compound, symmetry, functional, refractive index, birefringence
lithium titanium molybdenum oxide (Li2Ti5Mo3O20), Pnc2, "r2SCANh, of the electrons alone, at long wavelengths", 2.426, 0.154
CaY4ReIr2AlH24, R3m, "r2SCAN, of the electrons alone, at long wavelengths", 2.241, 0.018